Computed values

Task: estimate the r2SCAN-D4//ωB97X-D3(BJ) result for gas-phase negative ion formation via e⁻ + CoO₂ → CoO⁻ + O (remark: not checked against measurements; a ground state's spin is unsure).
Answer: thermochemical threshold at 0 K 2.29 eV

Task: estimate the B2GP-PLYP-D3(BJ)//ωB97X-D3(BJ) result for Cl-atom loss on electron ionization of gaseous NbOCl₂ (products: NbOCl⁺ + Cl + 2 e⁻) (remark: not checked against measurements).
Answer: thermochemical threshold at 0 K 12.69 eV

Task: estimate the PBE0-D3(BJ)//ωB97X-D3(BJ) result for dissociative electron ionisation of an isolated Cr(PF₃)₂ molecule into Cr(PF₃)⁺, neutral PF₃ and 2 outgoing electrons (remark: not checked against measurements).
Answer: thermochemical threshold at 0 K 6.48 eV

Task: estimate the r2SCAN-D4//ωB97X-D3(BJ) result for the gas-phase dissociative ionization e⁻ + CoClBr2 → CoBr2⁺ + Cl + 2 e⁻ (remark: not checked against measurements; a ground state's spin is unsure).
Answer: thermochemical threshold at 0 K 12.13 eV

Task: estimate the PBE0-D3(BJ)//ωB97X-D3(BJ) result for the gas-phase DEA channel Nb(OH)₃ + e⁻ → Nb(OH)₂ + OH⁻ (remark: not checked against measurements; a ground state's spin is unsure).
Answer: thermochemical threshold at 0 K 2.64 eV

Task: estimate the r2SCAN-D4//ωB97X-D3(BJ) result for the gas-phase dissociative ionization e⁻ + Ga(MeCp)Me2 → GaMe2 + MeCp⁺ + 2 e⁻ (remark: not checked against measurements; a ground state's spin is unsure).
Answer: thermochemical threshold at 0 K 10.60 eV

Task: estimate the PBE0-D3(BJ)//ωB97X-D3(BJ) result for the gas-phase electron-impact dissociative ionization SbFCl₂ + e⁻ → F⁺ + SbCl₂ + 2e⁻ (remark: not checked against measurements).
Answer: thermochemical threshold at 0 K 21.91 eV

Task: estimate the ωB97M-V//ωB97X-D3(BJ) result for the gas-phase dissociative electron attachment e⁻ + SiMe3(iPr) → SiMe2(iPr) + CH3⁻ (remark: not checked against measurements).
Answer: thermochemical threshold at 0 K 3.98 eV

Task: estimate the r2SCAN-D4//ωB97X-D3(BJ) result for the gas-phase dissociative electron attachment e⁻ + SiFBrI2 → SiFI2 + Br⁻ (remark: not checked against measurements).
Answer: thermochemical threshold at 0 K 0.38 eV

Task: estimate the PBE0-D3(BJ)//ωB97X-D3(BJ) result for Br⁻ production by DEA to gas-phase NF₂Br with NF₂ as the neutral fragment (remark: not checked against measurements).
Answer: thermochemical threshold at 0 K -2.32 eV

Task: estimate the B2GP-PLYP-D3(BJ)//ωB97X-D3(BJ) result for the gas-phase dissociative electron attachment e⁻ + InCl2(OSiMe3) → InCl2⁻ + OSiMe3 (remark: not checked against measurements).
Answer: thermochemical threshold at 0 K 0.45 eV

Q: What does r2SCAN-D4//ωB97X-D3(BJ) give for the gas-phase DEA channel ZrF₂(NH₂) + e⁻ → ZrF₂ + NH₂⁻ (remark: not checked against measurements; a ground state's spin is unsure)?
A: The thermochemical threshold at 0 K is 3.93 eV.

Q: What does CCSD(T)//ωB97X-D3(BJ) give for the gas-phase dissociative electron attachment e⁻ + SiMe3(OH) → SiMe3⁻ + OH (remark: not checked against measurements)?
A: The thermochemical threshold at 0 K is 4.71 eV.

Task: estimate the r2SCAN-D4//ωB97X-D3(BJ) result for the gas-phase ion-pair formation e⁻ + Rh(acac) → Rh⁺ + acac⁻ + e⁻ (acac: acetylacetonato) (remark: not checked against measurements; a ground state's spin is unsure; an atom's spin-orbit lowering may be too small).
Answer: thermochemical threshold at 0 K 8.40 eV

Task: estimate the ωB97M-V//ωB97X-D3(BJ) result for the gas-phase dissociative ionization e⁻ + GaMe2(AsH3) → GaMe(AsH3) + CH3⁺ + 2 e⁻ (remark: not checked against measurements).
Answer: thermochemical threshold at 0 K 11.18 eV

Task: estimate the PBE0-D3(BJ)//ωB97X-D3(BJ) result for the gas-phase dissociative electron attachment e⁻ + TiCl4(OMe2) → TiCl4⁻ + Me2O (remark: not checked against measurements).
Answer: thermochemical threshold at 0 K -2.47 eV